Compound & Symmetry & System & Functional & Result \\
\hline
Ti3TaNb4Ru8 & P4mm & +1% biaxial strain in the (100) plane & PET-OMat-S (machine-learned potential) & energy relative to the unstrained cell 3.258 meV/atom; mean in-plane stress, positive in tension 3.402 GPa \\
K$_{2}$PtH$_{6}$ & Fm$\bar{3}$m & - & HSE06 & calculated band gap 5.1 eV \\